## orthorhombic perovskite YGaO3, vacant Ga site
r2SCAN with HSE06 band edges results
remark: further charges may be stable
transition level (+/2-) above Ev: 1.44 eV
transition level (+/2-) below Ec: 4.38 eV
triple acceptor level (2-/3-) above Ev: 1.78 eV
triple acceptor level (2-/3-) below Ec: 4.03 eV

## kyanite (Al2SiO5), O-site N, site 2i at 0.26 0.5 0.72
DFT-HSE06 results
triple donor level (3+/2+) above Ev: 0.40 eV
triple donor level (3+/2+) below Ec: 7.32 eV
acceptor level (0/-) above Ev: 3.16 eV
acceptor level (0/-) below Ec: 4.56 eV

## ZnInGaO4 (R3m), Rh on In's site
DFT-HSE06 results
double donor level (2+/+) above Ev: 0.04 eV
double donor level (2+/+) below Ec: 2.99 eV
donor level (+/0) above Ev: 1.03 eV
donor level (+/0) below Ec: 2.00 eV

## Ga2Te5 (I4/m)
r2SCAN+rVV10 results
volume: 31.4 Å^3/atom

## o-hafnium(IV) oxide (Pca2_1), O-site F adjacent to Hf-site Mg
DFT-HSE06 results
total magnetisation (charge state -1): 0 μB
total magnetisation (charge state -3): 0 μB

## β-NiB4O7
r2SCAN+U results
E above hull: 5 meV per atom
density: 3.97 g/cm3

## LaBi3Te6 (P21/m), interstitial H, in the growth that favours it most
r2SCAN+rVV10 with HSE06 band edges results
defect formation energy at mid-gap: 1.65 eV

## chalcopyrite cadmium silicon diarsenide, vacant Si site, in the growth that favours it most
r2SCAN with HSE06 band edges results
remark: further charges may be stable
energy of formation for net charge -3 with the electron chemical potential at the VBM: 5.04 eV
energy of formation for net charge -4 with the electron chemical potential at the VBM: 6.37 eV

## Pd2CrO6 (P-1), (01-1) facet, 3 O termination above Pd2Cr
r2SCAN+rVV10 results
outward relaxation of surface O atoms relative to the slab center: 0.01 angstrom

## Cu2ZrTe2Se (C2/m), (20-1) surface, ending in Se over Te
DFT-r2SCAN results
γ_surf: 0.19 J/m^2

## Cu2InGaTe2Se2 (C2), (20-1) surface, ending in Te over CuGa, from the bulk band edges
DFT-HSE06 results
E_vac − E_CBM: 4.32 eV

## ZnBeSe2 (Pna2_1), (010) facet, Se termination above ZnBe, pattern: 2 of 2 that end so, from the bulk band edges
DFT-r2SCAN results
E_vac − E_CBM: 2.83 eV

## cryolite-type sodium hexafluoroscandate, F-site S, site 4e at 0.25 0.71 0.42
r2SCAN with HSE06 band edges results
remark: further charges may be stable
unpaired electron number in the q = +3 state: 0.00
unpaired electron number in the q = +1 state: 0.00
unpaired electron number in the q = 0 state: 1
unpaired electron number in the q = -1 state: 0.00

## Ca2ScTaN4 (P2/m), (111) facet, 2 N termination above Ca2ScTa, from the bulk band edges
DFT-HSE06 results
E_vac − E_CBM: 2.78 eV

## hcp rhenium (P6_3/mmc), isolated Rh solute atom
DFT-r2SCAN results
remark: it replaces Re
impurity solution energy relative to its pure element: -0.55 eV
enthalpy of solution at saturation: 0.14 eV
volume change ΔV: -1.3 Å³ per solute atom
E_bind of the solute with its most strongly bound neighboring vacancy: 0.01 eV

## Al2Sn(BO3)2F2 (I4_1/amd), self-trapped hole (STH)
DFT-r2SCAN results
EST: 0.97 eV
energy level above the valence band maximum: 2.31 eV
lattice deformation energy: 1.34 eV